Calculated properties

ωB97M-V//r²SCAN+rVV10 gives the reaction Hf(CH3)2* + 2 F* → Hf vacancy + HfF2(CH3)2(g) at a top Hf atom (originally bonded to 6 F) on HfF4(100) facet (1.52 nm² cell) (remark: not checked against measurements) a desorption energy of the etch product of 3.47 eV.
ωB97M-V//r²SCAN+rVV10 predicts that the reaction NiI* + Cl* → Ni vacancy + NiClI(g) at a top Ni atom (originally bonded to 5 Cl) on NiCl2(10-14) facet (1.44 nm² cell) (remark: not checked against measurements) has a desorption energy of the etch product of 3.41 eV.
rev-vdW-DF2//r²SCAN+rVV10 gives the reaction AlCl3(PMe3)2* + 3 H* (on O) → Al vacancy holding 3 H + AlCl3(PMe3)2(g) at a top Al atom (originally bonded to 3 O) on bare a-Al2O3 (1.11 nm² cell) (remark: not checked against measurements; a state may be metastable; one patch of a glass that a learned potential made) a desorption energy of the etch product of 1.44 eV.
HSE06-D3(BJ)//r²SCAN+rVV10 predicts that the reaction Al(N2H4)* + 3 F* → Al vacancy + AlF3(N2H4)(g) at a top Al atom (originally bonded to 5 F) on 5-fold site of α-AlF3(01-12) (1.92 nm² cell) (remark: not checked against measurements) has a desorption energy of the etch product of 5.86 eV.